Simulation summary

| compound | space group | case | functional | remark | result |
|---|---|---|---|---|---|
| amorphous InGaZnO₄ | - | O atom (bonded to 1 Ga and 3 Zn; 2.81 Å from the defect) at an O vacancy (charge +2; the missing O was bonded to 2 Ga and 1 Zn; nearest metals Ga at 2.1 Å, Zn at 2.2 Å, Ga at 2.6 Å, Zn at 3.0 Å and In at 3.2 Å) | DFT-r2SCAN | such values missed their lab check; a learned potential made the glass | ¹⁷O quadrupole coupling constant (C_Q) -3.24 MHz; EFG tensor asymmetry 0.70 |
| 2H-MoS₂ | P6₃/mmc | Be-for-Mo substitution | r2SCAN+rVV10 with HSE06 band edges | - | ε(-/0) − Ev 0.44 eV; Ec − ε(-/0) 1.03 eV; ε(2-/-) − Ev 1.01 eV; Ec − ε(2-/-) 0.47 eV |
| aqueous equilibrium [WO3(OH)]⁻ + C2H2O4 ⇌ [WO2(C2O4)(OH)(H2O)]⁻ | - | ligand, in any protonation state: oxalate | ωB97M-V/SMD//B3LYP-D4 with no outer waters | not checked against measurements, and ωB97M-V/SMD's mean absolute error on binding constants is 8.1 log units | log Keq at 25 °C 10.6; standard reaction free energy ΔG° at 25 °C -60.5 kJ/mol |
| α-Al₂O₃ | - | W interstitial, charge +1, spin 1/2, about Ci symmetry, nucleus: Al with 6 O at 1.79 to 2.22 Å and 1 W at 2.28 Å, 2.28 Å from the atom with the most spin, mean of 2 alike | PBEsol on HSE06 geometries | - | ²⁷Al CQ -12.4 MHz; Voronoi spin population of the atom 0.007 electrons |
| reaction Mo(N(CH3)2)4* → Mo(N(CH3)2)3* + N(CH3)2* on Mo(110) precovered with 4.6 O per nm² | - | cell cross-section 1.75 nm^2 | rev-vdW-DF2 | the barrier may be too high, as the path starts above the reactants' lowest state; the saddle has no imaginary mode on a rigid slab | dTS(Mo-N), breaking bond 2.37 angstrom; net atomic Bader charges summed over the adsorbate in the transition state -0.61 e; ZPE correction to Ea,fwd -0.02 eV |
| rutile phase of TiO₂ | - | epitaxial (001) film, misfit strain 0%, I212121 symmetry, a ≤ b in the ideal rutile setting | DFT-PBEsol | the same calculation in r2SCAN+rVV10 missed its lab check; its symmetry isn't settled; r2SCAN+rVV10 missed a lab check of how strain shifts anatase's soft mode; undoped rutile TiO2 comes out much too soft | a-axis soft-mode frequency 105 cm-1; frequency of the b-polarised soft phonon 105 cm-1; soft-mode frequency along the c axis 74 cm-1; relative contribution of the soft mode to the lattice dielectric constant along a 0.49; ratio of the soft-mode dielectric strength to the ionic permittivity along b 0.49; soft-mode fraction of the ionic dielectric tensor component ε_ion,cc 0.99 |
| freestanding HfO₂ membrane with (100) faces and 8 cation layers, derived from the tetragonal P42/nmc polymorph | - | indexing cell: 3.6 × 3.6 × 5.2 Å, surface substitution: 3 O by 2 N, substitutions per face: 1 per 37 Å² cell | r2SCAN+rVV10 | not checked against measurements; it may have no barrier to the lower form; only metastable | cation layer 1 effective coordination number (layers numbered from the surface, mean of top and bottom) 4.8; cation layer 2 effective coordination number (layers numbered from the surface, mean of top and bottom) 5.6; cation layer 3 effective coordination number (layers numbered from the surface, mean of top and bottom) 7.0; cation layer 4 effective coordination number (layers numbered from the surface, mean of top and bottom) 6.8 |
| H interstitial in an amorphous In-Zn mixed oxide (In:Zn = 1:1 by moles of metal) | - | charge -1 (hydroxyl), O–In bond lengths 2.20, 2.22 and 2.37 Å, H to next O 1.58 Å | DFT-r2SCAN | a learned potential made the glass; this method's wavenumbers just missed their lab check | harmonic O–H bond-stretching wavenumber 2617 cm-1; interatomic distance of the O–H bond 1.020 angstrom; Bader net charge on hydrogen 0.62 e |
| reaction 6 Al(CH3CH(CH2)CH3)3(g) + Ru(CO)4(g) → RuAl6(s) + 9 CH3CH(CH3)CH3(g) + 9 CH3C(CH2)CH3(g) + 4 CO(g) | - | - | r2SCAN+rVV10//rev-vdW-DF2 | this method missed its lab check, putting depositions too far uphill | reaction energy (electronic) -0.25 eV; thermodynamic driving force as ΔG of reaction at 200 °C, each gas at 1 bar -11.41 eV; thermodynamic driving force as ΔG of reaction at 300 °C, each gas at 1 bar -13.59 eV; thermodynamic driving force as ΔG of reaction at 400 °C, each gas at 1 bar -15.73 eV |
| gaseous PtI3 | - | name: platinum triiodide | ωB97M-V//ωB97X-D3(BJ) | not checked against measurements | ionisation energy (vertical) 8.77 eV; electron affinity E(optimized neutral) − E(optimized anion) 4.12 eV |
| *Al(C₂H₅)F → *Al(C₂H₅) + *F on Al₃Ti(110) (Al-terminated) | - | - | rev-vdW-DF2 | - | dTS(Al-F), breaking bond 2.69 angstrom; magnitude of the TS imaginary frequency with the slab atoms held fixed 90 cm-1; net atomic Bader charges summed over the adsorbate in the transition state -0.95 e; ZPE correction to Ea,fwd -0.01 eV |
| aqueous-phase scission of the germanium–silicon bond in GeH(SiH₃)₂-SiH₃ (a molecular model for SiGe) by HF | - | explicit solvation by 3 extra waters, 1 molar etchant, direct channel, not via an adduct | PBE0-D3(BJ)/SMD//B3LYP-D4 | this method missed its lab check; ωB97M-V's barriers for Ge and SiGe are far above those from measured etch rates | ΔG‡ at 25 °C (maximum rise in G from the reactants or any prior minimum) 185.9 kJ/mol; log10(k_Eyring/s⁻¹) per bond at 25 °C with 1 mol/L etchant -19.8 |
| NH₂/NH-terminated β-Si₃N₄(0001) with 6.0 NH₂ nm⁻² and 6.0 NH nm⁻² | - | O atom (in C6O6W; bonded to C; 4.3 Å above the adsorbate-free surface's top heavy atom; one of 4 alike) of reacted W(CO)6 (turned into C6H2NO6W (with NH2 from the slab, on Si)), θ = 0.67 nm⁻² | r2SCAN+rVV10 | other products may be lower | O-C bond distance 1.15 angstrom |
| aniline adsorbed on bare Ge(100), with buckled dimers (p(2×2)) | - | coverage 0.78 per nm², intact | r2SCAN+rVV10 | - | shortest bond length between an N atom of the adsorbate and an Ge atom of the surface 2.16 angstrom; largest change in C-N bond length on adsorption 0.046 angstrom; largest change in N-H bond length on adsorption 0.012 angstrom; largest adsorption-induced change in C-C bond length -0.010 angstrom |
| bare (101̄0) face of AlN | - | surface Al atom (bonded to 4 N, and to Ga of the adsorbate; 1.0 Å below the adsorbate-free surface's top heavy atom) beside reacted GaMe3 (split into CH3Ga (on Al and N) and 2 × CH3 (on Al)), θ = 1.08 nm⁻² | r2SCAN+rVV10 | other products may be lower | length of the shortest aluminum–nitrogen bond 1.82 angstrom; longest Al–N bond length 1.89 angstrom; Al(surface)-Ga(adsorbate) bond distance 2.49 angstrom |
| reaction N2H4* → 2 NH2* on Ru(0001) precovered with 1.9 (EtCp) per nm² | - | cell cross-section 1.59 nm^2 | harmonic transition-state theory on rev-vdW-DF2 | this method missed its lab check on clean surfaces' barriers | log₁₀ of the forward rate constant kf (s⁻¹) at 200 °C 10.9; log₁₀ of the forward rate constant kf (s⁻¹) at 300 °C 11.3; log₁₀ of the forward rate constant kf (s⁻¹) at 400 °C 11.6; base-10 logarithm of the per-site reverse rate constant in s⁻¹ at 300 °C and unit coverages -5.5 |